Computed values

Calculations on Fe2Pt3Co3 (space group Cmmm) (at 20 GPa) with PBE yield an average volume per atom of 12 Å³ per atom.
With EAM (force field), we obtain for TiPtCuAl3 (space group Amm2) (remark: doubtful: it relaxed to a cell whose proportions differ from the given one's by over 8%) an average volume per atom of 15 Å³ per atom.
Calculations on NbV2C2Sn (space group Imm2) (at 3 GPa) with PET-OMat-S (machine-learned potential) yield an average volume per atom of 15 Å³ per atom.
With r2SCAN, we obtain for PtCu (space group P3m1) (+0.75% biaxial strain in the (0001) plane) an average volume per atom of 14 Å³ per atom.
Calculations on Fe3Ni2 (space group Fmmm) with EAM (force field) yield an average volume per atom of 11 Å³ per atom.
With PBE, we obtain for Ti3ZrO8 (space group Amm2) an average volume per atom of 13 Å³ per atom.
Calculations on Cd2SnGeO6 (space group R3) (+0.8% isotropic strain within the (0001) plane) with MACE-MPA-0 (machine-learned potential) yield an average volume per atom of 13 Å³ per atom.
With PET-MAD-S 1.6 (machine-learned potential), we obtain for Li2PdIn (space group F-43m) an average volume per atom of 16 Å³ per atom.